Calculated properties

Bi3SbSe3Te3 (Cm), neutral F interstitial, 30-atom cell, from the pure elements by HSE06+D3(BJ) (remark: doubtful: it includes the strain energy of another functional's geometry) -> formation energy -1.86 eV
Ag6ZnGa5 (C2/m), (010) surface, 13.1 Å film by r2SCAN+SOC -> density of states within about 0.2 eV of the Fermi level 0.319 states/eV per atom
BiSrAs (Cmcm), (0 0 1)-oriented surface, 6.5 Å film by HSE06 -> calculated band gap 0.00 eV
InZn6Sr2 (P-3m1) by HSE06 -> density of states within about 0.4 eV of the Fermi level 0.386 states/eV per atom